Simulation summary

Mg3ZnN in No. 221 by LDA -> density of states within about 0.2 eV of the Fermi level 0.330 states/eV per atom
NbWRuC3 in No. 8 by PBEsol -> density of states within about 0.2 eV of the Fermi level 0.292 states/eV per atom, shear modulus (Hill average) 222.4 GPa, Young's modulus (Hill average) 551.7 GPa, Drude plasma energy (mean over directions) 3.086 eV, resistivity times mean free path, ρλ (mean over directions) 20.59 10⁻¹⁶ Ω m², Poisson's ratio (Hill average) 0.240
PdCu5 in No. 189, on the lattice of PdZn5 by WC -> density of states within about 0.2 eV of the Fermi level 0.384 states/eV per atom
HfGa2 in No. 63 by PBEsol -> density of states within about 0.2 eV of the Fermi level 0.516 states/eV per atom
gray As in R-3m, -1% uniaxial strain along [11-20] by LDA -> density of states within about 0.2 eV of the Fermi level 0.058 states/eV per atom, energy relative to the unstrained cell 0.787 meV/atom, uniaxial stress, positive in tension -1.133 GPa
CaIrZn in Imma by r2SCAN+SOC -> density of states within about 0.2 eV of the Fermi level 0.631 states/eV per atom
TiIrRhIn in No. 119, -1% biaxial strain in the (001) plane by SCAN+rVV10 -> density of states within about 0.2 eV of the Fermi level 0.274 states/eV per atom, mean Fermi velocity 7.073 10⁵ m/s, energy relative to the unstrained cell 3.373 meV/atom, mean in-plane stress, positive in tension -3.032 GPa
TiPt2SSe5 in No. 156 by rVV10 -> density of states within about 0.2 eV of the Fermi level 0.229 states/eV per atom, shear modulus (Hill average) 26.66 GPa, Young's modulus (Hill average) 67.17 GPa, elastic constant C11 136.7 GPa, elastic constant C12 42.82 GPa, elastic constant C13 27.47 GPa
rhombohedral Ni3Se2 by HSE03 -> density of states within about 0.2 eV of the Fermi level 0.352 states/eV per atom
BaCu2 in Fd-3m by HSE06 -> density of states within about 0.2 eV of the Fermi level 0.246 states/eV per atom
Ge3C in No. 156 by TM -> density of states within about 0.2 eV of the Fermi level 0.193 states/eV per atom, mean Fermi velocity 4.864 10⁵ m/s
V3Sn in No. 123 by PBEsol -> density of states within about 0.2 eV of the Fermi level 0.891 states/eV per atom, mean Fermi velocity 2.384 10⁵ m/s, Drude plasma energy (mean over directions) 3.315 eV, Drude plasma energy (in the basal plane) 3.418 eV, Drude plasma energy (along c) 3.097 eV, resistivity times mean free path, ρλ (mean over directions) 13.67 10⁻¹⁶ Ω m²
CaPdAg4 in F-43m, +1% biaxial strain in the (111) plane by SCAN+rVV10 -> density of states within about 0.2 eV of the Fermi level 0.257 states/eV per atom, energy relative to the unstrained cell 1.531 meV/atom, mean in-plane stress, positive in tension 1.374 GPa
Ti2Ge in P4/nmm by PBEsol -> density of states within about 0.2 eV of the Fermi level 0.873 states/eV per atom, Drude plasma energy (mean over directions) 3.575 eV, Drude plasma energy (in the basal plane) 4.042 eV, Drude plasma energy (along c) 2.378 eV, resistivity times mean free path, ρλ (mean over directions) 12.73 10⁻¹⁶ Ω m², resistivity times mean free path, ρλ (in the basal plane) 10.07 10⁻¹⁶ Ω m²
Sr2LuWO6 in No. 12, +2.25% shear strain between [100] and [010] by HSE12 -> density of states within about 0.2 eV of the Fermi level 0.233 states/eV per atom, energy relative to the unstrained cell 2.241 meV/atom, shear stress 1.051 GPa
SnSi2Ge3 in No. 156, -0.5% biaxial strain in the (0001) plane by MS0 -> density of states within about 0.2 eV of the Fermi level 0.019 states/eV per atom, energy relative to the unstrained cell 0.858 meV/atom, mean in-plane stress, positive in tension -1.003 GPa
Ta2WAl3 in No. 166, on the lattice of Hf2WAl3 by LDA -> density of states within about 0.2 eV of the Fermi level 0.698 states/eV per atom
CaZn3Al in I4mm, on the lattice of SrZn3Al by PBEsol -> density of states within about 0.2 eV of the Fermi level 0.436 states/eV per atom, Drude plasma energy (mean over directions) 6.452 eV, Drude plasma energy (in the basal plane) 6.293 eV, Drude plasma energy (along c) 6.758 eV, resistivity times mean free path, ρλ (mean over directions) 10.49 10⁻¹⁶ Ω m², resistivity times mean free path, ρλ (in the basal plane) 10.40 10⁻¹⁶ Ω m²
ordered Mo0.375W0.625 in No. 25 by BLYP -> density of states within about 0.2 eV of the Fermi level 0.429 states/eV per atom
Y2C electride, +1.5% shear strain between [11-20] and [1-100] by HSE06 -> density of states within about 0.2 eV of the Fermi level 0.564 states/eV per atom, mean Fermi velocity 2.259 10⁵ m/s, energy relative to the unstrained cell 0.954 meV/atom, shear stress 0.884 GPa
NbPtCu4 in F-43m by LDA -> density of states within about 0.2 eV of the Fermi level 0.586 states/eV per atom
Sc3NiGa3Ge2 in P-62m by PBEsol -> density of states within about 0.2 eV of the Fermi level 0.530 states/eV per atom, shear modulus (Hill average) 58.91 GPa, Young's modulus (Hill average) 148.2 GPa, elastic constant C11 157.8 GPa, elastic constant C12 79.24 GPa, elastic constant C13 63.82 GPa
Heusler FeCo2Ge in No. 225, -1.2% uniaxial strain along [110] by WC -> density of states within about 0.2 eV of the Fermi level 1.158 states/eV per atom, mean Fermi velocity 2.082 10⁵ m/s, spin polarisation near the Fermi level -66.71 %, largest spin moment on one atom 2.796 μB
Y4AgCd in No. 123, on the lattice of Y4AgIn by SCAN+rVV10 -> density of states within about 0.2 eV of the Fermi level 1.579 states/eV per atom
Ti4CN2 in No. 119 by HSEsol -> density of states within about 0.2 eV of the Fermi level 0.498 states/eV per atom
B3GaP4 in P3m1 by r2SCAN+D4 -> density of states within about 0.2 eV of the Fermi level 0.058 states/eV per atom
MgNiCu in Imma by HSE06 -> density of states within about 0.2 eV of the Fermi level 0.318 states/eV per atom
YAu2Zn3 in No. 191, on the lattice of YNi2Zn3 by r2SCAN -> density of states within about 0.2 eV of the Fermi level 0.378 states/eV per atom, Drude plasma energy (mean over directions) 5.768 eV, Drude plasma energy (in the basal plane) 4.942 eV, Drude plasma energy (along c) 7.139 eV, resistivity times mean free path, ρλ (mean over directions) 12.41 10⁻¹⁶ Ω m², resistivity times mean free path, ρλ (in the basal plane) 14.54 10⁻¹⁶ Ω m²
SrTbZn2Ga2 in No. 164 by PBEsol -> density of states within about 0.2 eV of the Fermi level 1.365 states/eV per atom, spin polarisation near the Fermi level -72.75 %, shear modulus (Hill average) 40.32 GPa, Young's modulus (Hill average) 97.34 GPa, elastic constant C11 142.2 GPa, elastic constant C12 21.20 GPa
ordered Hf0.5Ti0.5PdW in No. 44, +2.25% uniaxial strain along [010] by PBEsol -> density of states within about 0.2 eV of the Fermi level 1.161 states/eV per atom, energy relative to the unstrained cell 7.135 meV/atom, uniaxial stress, positive in tension 5.444 GPa
Sr3ZnMg3Si2 in No. 189 by HISS -> density of states within about 0.2 eV of the Fermi level 0.583 states/eV per atom
CaYSeS in No. 160 by PBEsol -> density of states within about 0.2 eV of the Fermi level 0.342 states/eV per atom, mean Fermi velocity 6.363 10⁵ m/s, shear modulus (Hill average) 46.47 GPa, Young's modulus (Hill average) 115.2 GPa, elastic constant C11 133.2 GPa, elastic constant C12 36.06 GPa